MACE-MPA-0 (machine-learned potential) gives tantalum tin oxide (Ta3SnO6) (P6_3/mcm) a ΔH_f of -2.24 eV per atom. DFT (PBE) gives intermetallic Fe4Co3Pd (P4/mmm) (P4/mmm ordering, 33% unlike pairs) a net magnetic moment μ of 2.08 Bohr magnetons per atom. EAM (force field) gives intermetallic WMo (P2/m) (+3% equibiaxial strain in (001), other strain components zero) an energy relative to the unstrained structure of 54.73 meV per atom and a half-trace of the in-plane stress tensor (compression negative) of 17.19 GPa. DFT (PBEsol) predicts that SrAl2HfO6 (R32) (remark: without LO-TO splitting) has a highest-frequency Γ mode without LO–TO splitting of 781 cm-1. PET-OMat-S (machine-learned potential) gives HNiS2 (Cmcm) a G_H of 25.40 GPa, a polycrystalline Young's modulus (Hill) of 68.51 GPa, a Poisson's ratio from the Hill-averaged bulk and shear moduli of 0.348, a longitudinal sound speed in the polycrystalline material of 5.519 km/s, a polycrystalline shear wave velocity of 2.661 km/s and an elastic Debye temperature θ_D of 366.7 K. CHGNet 0.3.0 (machine-learned potential) gives silver magnesium gallium selenide (AgMg2GaSe4) (Pmn2_1) (+3.6% (010) biaxial strain) an energy relative to the unstrained structure of 9.069 meV per atom and a half-trace of the in-plane stress tensor (compression negative) of 1.679 GPa. DFT (PBEsol) gives molybdenum niobium silicide (MoNbSi2) (R-3m) a ΔH_f of -0.03 eV per atom. PET-MAD-S 1.6 (machine-learned potential) predicts that hafnium tungsten niobium nitride (HfWNbN3) (Imm2) (remark: without LO-TO splitting) has a highest-frequency Γ mode without LO–TO splitting of 619 cm-1.